DFT results

With ωB97M-V/SMD//B3LYP-D4, we obtain for the intermediate in the aqueous cleavage of the B-F bond of [B(OH)2F-F]⁻ by OH⁻ (3 further explicit waters, etchant at 1 mol/L, dissociative path; at this point: with the bond broken and nothing in its place) (remark: continuum solvation is poor at so high a charge) a central B atomic charge (IAO) of 0.94 e and a charge of the departing F atom in the intrinsic atomic orbital basis of -0.73 e.